When an unsupported ultrathin film of alpha-phase Al$_{2}$O$_{3}$ (corundum, R$\bar{3}$c) consisting of 5 cation layers parallel to (01$\bar{1}$2) (pristine surface, indexed using lattice parameters 4.8, 4.8 and 13.0 Å) is calculated with one-shot HSE06 on r²SCAN+rVV10 orbitals and geometries (remark: not checked against measurements; the k-mesh can miss a band edge), the E$_{vac}$ − E$_{CBM}$(bulk) at the surface with the higher vacuum level is 1.77 eV and the depth of the bulk conduction band minimum below vacuum on the lower-vacuum-level side is -0.09 eV.
We ran r²SCAN+rVV10 on the reaction Si-H* + MoO2Cl2 → Si-Cl* + MoHO2Cl on Si(100)-(2×1), with one H on each dimer atom (1.18 nm² cell) and found that its length of the new Si-Cl bond in the product is 2.08 Å.
We ran ωB97M-V without VV10//ωB97X-D3(BJ) on gaseous RhCp(PF3) (name: (cyclopentadienyl)(trifluorophosphine)rhodium) (remark: a ground state's spin is unsure) and found that its total dipole moment is 2.68 D.
When the reaction NiCp2(g) + 2/3 Si3H8(g) → NiSi2(s) + 2 CpH(g) + 5/3 H2(g) is calculated with CCSD(T) with measured sublimation enthalpies and rev-vdW-DF2's formation energy of the solid, the change in enthalpy on reaction, ΔH, at 298 K is -1.91 eV.
When gaseous ClO2F (name: fluorodioxochlorine) is calculated with ωB97M-V//ωB97X-D3(BJ), the ΔE for relaxation of the cation from the neutral geometry to a weakly bound fragment complex is -0.36 eV and the change in the anion's energy on relaxing from the neutral's geometry (the anion is much stretched) is -1.98 eV.
When layered hexagonal (held flat) Al0.83Sc0.17N with Ga on 16.7% of the cation sites (stress-free, one quasi-random Al32Sc8Ga8N48 cell) is calculated with DFT (LDA), the unit-cell edge length a is 3.346 Å and the unit-cell parameter c is 4.242 Å.
We ran r²SCAN-D4//ωB97X-D3(BJ) on the gas-phase dissociative electron attachment e⁻ + SiPh → Si⁻ + Ph (remark: not checked against measurements) and found that its thermochemical threshold at 0 K is 1.86 eV.
We ran transition-state theory on HSE06-D3(BJ)//r²SCAN+rVV10 on the ligand transfer F* + AlCl(CH3)2 → CH3* + AlFCl(CH3), which hands CH3 to a top Ga atom (originally bonded to 5 F) on GaF3(01-12) at its fivefold site (2.01 nm² cell) (remark: r2SCAN+rVV10 missed its lab check on barriers; the products lie above the transition state) and found that its log10(k/s⁻¹) from the adsorbed state at 150 °C is 6.1, its log10(k/s⁻¹) from the adsorbed state at 250 °C is 7.1 and its log10(k/s⁻¹) from the adsorbed state at 350 °C is 7.8.
We ran HSE06 on r²SCAN geometries on an In atom (with a share of the trapped electrons; neighbours O at 2.07, 2.11 and 2.13 Å; nearest metal In at 3.17 Å; 3.86 Å from the defect) at an O vacancy holding one H (charge -1; as H on metal; the missing O was bonded to 3 In; nearest metals In at 2.1 Å, In at 2.1 Å, In at 3.1 Å, In at 3.6 Å and Ga at 3.7 Å) in amorphous indium gallium zinc oxide with an atomic ratio of In:Ga:Zn = 10:1:1 (remark: such values missed their lab check, which had only other elements; a learned potential made the glass; it may ionize in a larger cell; metals trap two of the electrons, and in HSE06 such forms are almost never as stable as charge +1; includes a lasting rearrangement of the glass) and found that its C_Q(¹¹⁵In) is 191 MHz and its asymmetry η$_{Q}$ of the quadrupole coupling tensor is 0.55.
We ran PBEsol ΔSCF on r²SCAN geometries on the (N$_\text{Ge}$–S$_\text{Ge}$) defect complex in diamond-cubic germanium [Fd$\bar{3}$m] (at the measured lattice, charge +1, atom: N with 3 Ge at 1.94 to 1.95 Å, part of the defect) (remark: such values missed their lab check; one k-point can split like atoms by about 0.3 eV; less sure, as charge may have moved towards the hole) and found that its N 1s core-level binding energy shift relative to substitutional N on the Ge site in charge state -1 is 0.51 eV.
When the loss of F⁻ from TaF$_{5}$(OH$_{2}$) on gas-phase electron attachment to leave neutral TaF$_{4}$(OH$_{2}$) is calculated with PBE0-D3(BJ)//ωB97X-D3(BJ) (remark: not checked against measurements), the thermochemical threshold at 0 K is 2.89 eV.
When gaseous CH2CHCHCHCCH (at 10 Pa with 100 Pa N$_{2}$ as the bath gas) is calculated with unimolecular rate theory on ωB97M-V//PBE0-D3(BJ) (remark: this method missed its lab check on main-group rates; faster routes may be missing), the log10(k$_{max}$ / s⁻¹) for total one-step unimolecular decomposition at 100 °C, with k$_{max}$ an upper bound is -38.1, the log10(k$_{max}$ / s⁻¹) for total one-step unimolecular decomposition at 200 °C, with k$_{max}$ an upper bound is -26.4, the log10(k$_{max}$ / s⁻¹) for total one-step unimolecular decomposition at 300 °C, with k$_{max}$ an upper bound is -18.8, the log10(k$_{max}$ / s⁻¹) for total one-step unimolecular decomposition at 400 °C, with k$_{max}$ an upper bound is -13.4 and the lower bound on the temperature at which the total one-step unimolecular decomposition rate reaches 0.01 s⁻¹ is 795 °C.
We ran DFT-r2SCAN on wurtzite AlN with Gd on 33.3% of the cation sites ((0001) film at +1% biaxial strain, one quasi-random Al32Gd16N48 cell, lowest unconstrained path found for polarization reversal in 48 formula units) (remark: not checked against measurements) and found that its polarization switching barrier is 23.6 meV per formula unit.
We ran r²SCAN+rVV10 on one HF molecule in phosphosilicate glass (PSG) with P:Si = 1:8 (Si$_{32}$P$_{4}$O$_{74}$ model) (energetically preferred site in one glass model, centered 2.25 Å from the nearest atom of the unperturbed network, closest approach H–O at 1.48 Å, guest at rest) (remark: the glass is a bond-switching model) and found that its net Bader charge on the molecule is -0.05 e, its intramolecular bond length is 0.979 Å, its maximum displacement d$_{max}$ of any glass atom is 0.24 Å and its energy cost of deforming the glass is 0.12 eV.
We ran CCSD(T)//ωB97X-D3(BJ) on bond scission in a free HfF$_{3}$(NH$_{2}$) molecule to form HfF$_{3}$ and NH$_{2}$ (remark: not checked against measurements) and found that its 0 K bond dissociation energy is 4.62 eV.
We ran DFT-r2SCAN on an In atom (neighbours O at 2.09, 2.10, 2.12, 2.15 and 2.28 Å; nearest metal Zn at 3.01 Å; 4.16 Å from the defect) at interstitial H (charge 0; as H on metal; nearest metals Zn at 1.8 Å, Zn at 1.9 Å, In at 2.1 Å, Zn at 2.1 Å and In at 3.2 Å) in amorphous In-Ga-Zn oxide (In:Ga:Zn = 5:1:6) (remark: a learned potential made the glass; the structure isn't a minimum in HSE06; this method's Ga and In couplings were 30 to 70% too small in two measured radicals; the isotropic part lacks core polarization; this form is never the stable one in HSE06) and found that its isotropic hyperfine interaction with the indium-115 nucleus is -50.6 MHz, its principal ¹¹⁵In hyperfine coupling constant of least magnitude is -43.0 MHz, its ¹¹⁵In HFCC (intermediate-magnitude principal component) is -53.3 MHz and its ¹¹⁵In hyperfine interaction along the principal axis of strongest coupling is -55.4 MHz.